1. clean tungsten (110) surface, tetrakis(dimethylamido)hafnium adsorbed on a full inhibitor layer of acetylacetone (enol) (bound by Hacac → C5H7O2* + ½ H2; 2.7 per nm²), less one molecule per cell,, in-plane cell area 1.48 nm²: r²SCAN+rVV10 nearest-neighbor distance from the molecule's H to surface W 2.52 angstrom, Hf height of the precursor above the pristine layer's top heavy atom 2.5 angstrom, net molecular charge in the adsorbed state (Bader partitioning) 0.00 e